DFT results

Co2Fe4MnPt [I4/mmm, #139] by GGA-PBEsol → bulk elastic modulus 212 GPa
C4H7N3Se2 [P21/c] by rVV10 → bulk elastic modulus 11 GPa
Ca2Ag2PbSn3 [Cm], at 0.5 GPa by GGA-PBEsol → bulk elastic modulus 57 GPa
AuHgSc [P-62m, #189] by MACE-MPA-0 (machine-learned potential) → bulk elastic modulus 77 GPa
LaNbO4 [I41/amd, #141] by GGA-PBEsol → bulk elastic modulus 117 GPa; vs expt.: LaNbO4 (C2/c): bulk modulus 111 GPa
Co2NNiPt [P4/mmm, #123], at a pressure of 10 GPa by SevenNet-0 (machine-learned potential) → bulk elastic modulus 282 GPa
AlCoSc2 [P4/mmm, #123] by DFT-LDA → bulk elastic modulus 104 GPa
Ag3NO4 [P-43m, #215] by AM05 → bulk elastic modulus 93 GPa
AgTi2Zr2 [Cmmm, #65] by EAM (force field) → bulk elastic modulus 103 GPa
FeV2 [I4/mmm, #139] by GGA-PBEsol → bulk elastic modulus 231 GPa
AsCHf2 [P63/mmc, #194], fixed Hf2CSb cell by GGA-PBEsol → bulk elastic modulus 107 GPa
Mo9Ta2 [C2/m, #12] by EAM (force field) → bulk elastic modulus 249 GPa
MgTaRuCu [F-43m] by r2SCAN meta-GGA → bulk elastic modulus 173 GPa
CS2 [P42/mnm, #136] by optB86b-vdW → bulk elastic modulus 6 GPa
O6SiSnZn2 [R3, #146] by r2SCAN meta-GGA → bulk elastic modulus 231 GPa
As2Mn6Ni [P-62m, #189] by SevenNet-l3i5 (machine-learned potential) → bulk elastic modulus 152 GPa